PBEsol ΔSCF on r²SCAN+rVV10 geometries run on α-cristobalite SiO2(101) surface with 4.9 single silanol groups per nm², C atom (in CH5AlN; bonded to 3 H and Al) of the adsorbed product of the step O-AlMe2* + NH3 → O-AlMe(NH2)* + CH4 (earlier: AlMe3 monomer binds at O-H and loses Me as CH4), surface coverage 0.61 nm⁻² (remark: its lab check passed, but had no case like this; the product may have lower forms) finished: binding energy Eb of the carbon 1s level with respect to the vacuum level of the surface without adsorbates (calibrated to one measured line) = 289.13 eV
PBEsol ΔSCF on r²SCAN+rVV10 geometries run on amorphous Al2O3 with 7.2 F per nm², C atom (in CH3; bonded to 3 H, and to Al of the surface) of reacted GaMe3 (split into C2H6Ga (on F) and CH3 (on Al)), coverage 0.90 per nm² (remark: its lab check passed, but had no case like this; one small patch, and a learned potential made the glass; the surface is metastable, as it has a lower form; other products may be lower) finished: binding energy Eb of the carbon 1s level with respect to the vacuum level of the surface without adsorbates (calibrated to one measured line) = 289.87 eV
r²SCAN ΔSCF on r²SCAN+rVV10 geometries run on pristine NiSi(010) in the Pnma setting with b as the smallest lattice parameter, C atom (in CH3; bonded to 3 H, and to Si of the surface; 1.9 Å above the adsorbate-free surface's top heavy atom) of reacted GaMe3 (split into CH3Ga (on Ni and Si) and 2 × CH3 (on Si)), surface coverage 0.89 nm⁻² (remark: its lab check passed, but had no case like this; the thin slab distorts; the surface is metastable, as it has a lower form; other products may be lower) finished: C 1s core-electron binding energy (CEBE) from EF on a scale anchored to one measured line = 283.49 eV
RPBE ΔSCF on r²SCAN+rVV10 geometries run on Ir(111) with a quarter monolayer of O adsorbed at fcc hollows in a (2×2) pattern, C atom (bonded to H and 2 C; one of 3 alike) of intact adsorbed pyridine, surface coverage 0.98 nm⁻² (remark: its lab check passed, but had no case like this; at best metastable, as a reacted form is lower) finished: C 1s core-electron binding energy (CEBE) from EF on a scale anchored to one measured line = 284.63 eV
r²SCAN ΔSCF on r²SCAN+rVV10 geometries run on aminated monoclinic HfO2(001), with 3.8 bridging NH2 and 3.8 bridging OH per nm², C atom (in C2H3O2; bonded to 2 O and C) of reacted acetic acid (split into C2H3O2 (on Hf) and H (on N)), coverage 0.95 per nm² (remark: its lab check passed, but had no case like this; the surface is metastable, as it has a lower form; other products may be lower; less sure, as electrons probably drifted into a level that the hole pulls down) finished: binding energy Eb of the carbon 1s level with respect to the vacuum level of the surface without adsorbates (calibrated to one measured line) = 293.16 eV
r²SCAN ΔSCF on r²SCAN+rVV10 geometries run on Si(100)-(2×1) with the dangling bond of every dimer atom saturated by one H, C atom (in C10H10Ni; bonded to H and 2 C, and to Si of the surface; one of 2 alike) of reacted NiCp2 (inserted into a surface Si-Si bond), surface coverage 0.85 nm⁻² (remark: its lab check passed, but had no case like this; other products may be lower) finished: binding energy Eb of the carbon 1s level with respect to the vacuum level of the surface without adsorbates (calibrated to one measured line) = 288.95 eV
PBEsol ΔSCF on r²SCAN+rVV10 geometries run on Ru(0001)-p(2×2)-O (θ = 1/4, hcp sites), C atom (bonded to 3 H and C; one of 2 alike) of intact adsorbed acetone, surface coverage 0.99 nm⁻² finished: C 1s core-electron binding energy (CEBE) from EF on a scale anchored to one measured line = 284.87 eV
RPBE ΔSCF on r²SCAN+rVV10 geometries run on uncovered (110) face of molybdenum, C atom (bonded to 3 H and O) of intact adsorbed MeOH, surface coverage 0.89 nm⁻² (remark: at best metastable, as a reacted form is lower) finished: C 1s core-electron binding energy (CEBE) from EF on a scale anchored to one measured line = 286.55 eV
r²SCAN ΔSCF on r²SCAN+rVV10 geometries run on bare (110) face of RuAl, C atom (in CHO2; bonded to 2 O, and to 2 Ru of the surface) of reacted HCOOH (split into CHO2 (on Al and Ru) and H (on Ru)), surface coverage 1.00 nm⁻² (remark: its lab check passed, but had no case like this; other products may be lower) finished: C 1s core-electron binding energy (CEBE) from EF on a scale anchored to one measured line = 286.57 eV
PBEsol ΔSCF on r²SCAN+rVV10 geometries run on clean CoSi2(111) surface with Si–Co–Si trilayer termination, C atom (bonded to 3 H and C; one of 3 alike) of intact adsorbed tBuNH2, surface coverage 0.91 nm⁻² (remark: its lab check passed, but had no case like this; the hole is probably overscreened in this small cell) finished: C 1s core-electron binding energy (CEBE) from EF on a scale anchored to one measured line = 284.97 eV
RPBE ΔSCF on r²SCAN+rVV10 geometries run on uncovered (111) face of copper, C atom (bonded to H, N and C; one of 2 alike) of intact adsorbed pyridine, surface coverage 1.14 nm⁻² (remark: its lab check passed, but had no case like this) finished: C 1s core-electron binding energy (CEBE) from EF on a scale anchored to one measured line = 285.21 eV
r²SCAN ΔSCF on r²SCAN+rVV10 geometries run on bare Rh(111), C atom (in CHO2; bonded to 2 O, and to Rh of the surface) of reacted HCOOH (split into CHO2 (on Rh) and H (on Rh)), coverage 1.01 per nm² (remark: other products may be lower) finished: C 1s core-electron binding energy (CEBE) from EF on a scale anchored to one measured line = 286.85 eV